HfOs₂Si [Fm-3m, #225] was studied in HSE06, where its theoretical band gap equals 1.12 eV.
GeIn₂N₄Zn [Pna2₁, #33] was studied in r2SCAN, where its theoretical band gap equals 0.74 eV.
Within HSE06, CdK₄P₂ [R-3m, #166] is found to have a theoretical band gap of 1.48 eV.
F₇MoSe [P-1, #2] was studied in r²SCAN+U+rVV10, where its theoretical band gap equals 3.88 eV.
Ba₄FMn₂O₁₁SbTa [Cmc2₁, #36] was studied in HSE06, where its theoretical band gap equals 1.36 eV.
Within r2SCAN, Sr4SiSe2 [I-42d] is found to have a theoretical band gap of 1.24 eV.
Ba₂GaSe₃ [C2/c, #15] was studied in r2SCAN, where its theoretical band gap equals 1.88 eV.
Cs₃InKLiSn₃ [Cc, #9] was studied in HSE06, where its theoretical band gap equals 1.18 eV.
Ag₂O₄ScY [R-3m, #166] was studied in r2SCAN, where its theoretical band gap equals 2.05 eV.
HfPd₂Se₆Ta [P-3m1, #164] was studied in r²SCAN+rVV10, where its theoretical band gap equals 0.00 eV.
Within HSE06, AgFe4F14 [P21/c] is found to have a theoretical band gap of 2.59 eV.
Within HSE06, As₂CaLa₂Te [P3m1, #156] is found to have a theoretical band gap of 0.85 eV.